{"formula": "C replacing N at the 180° (10-10) DW in wurtzite-phase AlN", "case": "IDB*-type zigzag wall, +4% biaxial c-plane strain, defect charge -1, wall area per defect 94 Å², migration under a flat-wall constraint", "xc": "r²SCAN+rVV10", "remark": "not checked against measurements", "clean-wall barrier for an equal wall area [eV]": 2.007}
{"formula": "F replacing N at the 180° (10-10) DW in wurtzite-phase GaN", "case": "IDB*-type inversion domain wall (zigzag), defect in the +2 charge state, areal defect density 1/99 Å⁻², flat-wall migration", "xc": "HSE06 on r²SCAN+rVV10 geometries", "remark": "not checked against measurements", "clean-wall barrier for an equal wall area [eV]": 3.425}
{"formula": "Mg replacing Al at the 180° (21-30) DW in wurtzite-phase AlN", "case": "charge state -1, one defect per 82 Å² of an IDB* kinked every 2½ cells, wall step displacing the kinks, +2% biaxial strain perpendicular to the polarization", "xc": "r²SCAN on r²SCAN+rVV10 geometries", "remark": "not checked against measurements", "clean-wall barrier for an equal wall area [eV]": 0.843}
{"formula": "a vacancy of N at the 180° domain wall on (21-30) in wurtzite AlN", "case": "an IDB* with a kink every 2½ cells, whose step moves those kinks, at -2% biaxial strain across the polar axis, charge +1, one defect per 81 Å² of wall", "xc": "HSE06 on r²SCAN+rVV10 geometries", "remark": "not checked against measurements", "clean-wall barrier for an equal wall area [eV]": 1.235}
{"formula": "La in place of Hf paired with a vacancy of O at the 180° domain wall on (010) in polar orthorhombic (Pca21) Hf0.5Zr0.5O2", "case": "with the tetragonal pattern reversed and the polar layers in register, which is locally Pbca, cations ordered in planes that alternate along c, charge +1, defect at (0, 0, 0) and (-0.25, -0.25, 0.25) of the non-polar parent's cell, 3-fold O site, one defect per 53 Å² of wall, wall moving with oxygen crossing the cation plane", "xc": "r²SCAN+rVV10", "remark": "not checked against measurements", "clean-wall barrier for an equal wall area [eV]": 0.743}
{"formula": "proton bound to oxygen at the 180-degree domain wall on (010) in polar orthorhombic (Pca21) ZrO2", "case": "opposite tetragonal-mode signs in the two domains, no polar-layer offset (locally Pbca), q = +1, defect at nonpolar parent coordinates (0.25, 0.25, 0.25), 4-coordinate O site, 54 Å² of DW per defect, DW motion with O crossing the cation plane", "xc": "r²SCAN on r²SCAN+rVV10 geometries", "remark": "not checked against measurements", "clean-wall barrier for an equal wall area [eV]": 0.688}
{"formula": "Mg replacing Ga at the 180° (21-30) DW in wurtzite-phase GaN", "case": "IDB*, kink density 1 per 2.5 cells, wall displacement via kink migration, charge -1, wall coverage one defect per 87 Å²", "xc": "r²SCAN+rVV10", "remark": "not checked against measurements", "clean-wall barrier for an equal wall area [eV]": 1.138}
{"formula": "Sr impurity replacing Hf at the 180° DW on (100) in the polar o-phase (Pca2_1) of Hf0.5Zr0.5O2", "case": "with the tetragonal pattern reversed and the polar layers in register, cations ordered in planes that alternate along c, charge -2, defect at (0, 0, 0) of the non-polar parent's cell, one defect per 51 Å² of wall, wall moving with oxygen crossing the cation plane", "xc": "r²SCAN on r²SCAN+rVV10 geometries", "remark": "not checked against measurements", "clean-wall barrier for an equal wall area [eV]": 0.105}
{"formula": "Al_Hf–V_O complex at the 180° (010) domain wall in orthorhombic Pca2_1 HfO2", "case": "X_2^- mode changes sign across the DW, polar layers unshifted (locally Pbca), q = +1, pair at (0, 0, 0) and (-0.25, -0.25, -0.25) in the nonpolar reference cell, O_3c site, 1 pair/53 Å² of DW, DW motion by O shifts across the cation plane", "xc": "r²SCAN on r²SCAN+rVV10 geometries", "remark": "not checked against measurements", "clean-wall barrier for an equal wall area [eV]": 0.856}
{"formula": "W impurity replacing Hf at the 180° DW on (010) in the polar o-phase (Pca2_1) of Hf0.5Zr0.5O2", "case": "X_2^- mode changes sign across the DW, polar layers unshifted (locally Pbca), [001] layered cation ordering, q = +2, site (0, 0, 0) in the nonpolar reference cell, 1 defect/53 Å² of DW, DW motion by O shifts across the cation plane", "xc": "PBEsol on r²SCAN+rVV10 geometries", "remark": "not checked against measurements", "clean-wall barrier for an equal wall area [eV]": 0.729}
{"formula": "a vacancy of O at the 180° domain wall on (010) in polar orthorhombic (Pca21) Hf0.5Zr0.5O2", "case": "with the tetragonal pattern reversed and the polar layers in register, which is locally Pbca, cations ordered in planes that alternate along c, charge +1, defect at (0.25, 0.25, 0.25) of the non-polar parent's cell, 4-fold O site, one defect per 53 Å² of wall, wall moving with oxygen crossing the cation plane", "xc": "r²SCAN+rVV10", "remark": "not checked against measurements", "clean-wall barrier for an equal wall area [eV]": 0.743}
{"formula": "Ta replacing Ga at the 180° (21-30) DW in wurtzite-phase GaN", "case": "IDB*, kink density 1 per 2.5 cells, wall displacement via kink migration, charge +2, wall coverage one defect per 87 Å²", "xc": "r²SCAN+rVV10", "remark": "not checked against measurements", "clean-wall barrier for an equal wall area [eV]": 1.138}
{"formula": "O replacing N at the 180° (21-30) DW in wurtzite-phase AlN", "case": "charge state +1, one defect per 83 Å² of an IDB* kinked every 2½ cells, wall step displacing the kinks, +4% biaxial strain perpendicular to the polarization", "xc": "HSE06 on r²SCAN+rVV10 geometries", "remark": "not checked against measurements", "clean-wall barrier for an equal wall area [eV]": 0.654}
{"formula": "Si in place of Hf paired with a vacancy of O at the 180° domain wall on (010) in polar orthorhombic (Pca21) Hf0.5Zr0.5O2", "case": "with the tetragonal pattern kept and the polar layers in register, cations ordered in planes that alternate along c, charge 0, defect at (0, 0, 0) and (0.25, -0.25, 0.25) of the non-polar parent's cell, 3-fold O site, one defect per 53 Å² of wall, wall moving with oxygen staying in its cation tetrahedron", "xc": "r²SCAN+rVV10", "remark": "not checked against measurements", "clean-wall barrier for an equal wall area [eV]": 0.141}
{"formula": "Al impurity replacing Hf at the 180° DW on (010) in the polar o-phase (Pca2_1) of Hf0.5Zr0.5O2", "case": "with the tetragonal pattern kept and the polar layers in register, cations ordered in planes that alternate along c, at +1% biaxial strain across the polar axis, charge -1, defect at (0, 0, 0) of the non-polar parent's cell, one defect per 53 Å² of wall, wall moving with oxygen staying in its cation tetrahedron", "xc": "r²SCAN on r²SCAN+rVV10 geometries", "remark": "not checked against measurements", "clean-wall barrier for an equal wall area [eV]": 0.203}
{"formula": "Sc in place of Al paired with O in place of N at the 180° domain wall on (10-10) in wurtzite AlN", "case": "the zigzag inversion boundary IDB*, charge +1, defect at (0.333, 0.667, 0) and (-0.333, 0.333, 0) of the non-polar parent's cell, one defect per 185 Å² of wall, wall moving held flat", "xc": "HSE06 on r²SCAN+rVV10 geometries", "remark": "not checked against measurements", "clean-wall barrier for an equal wall area [eV]": 5.947}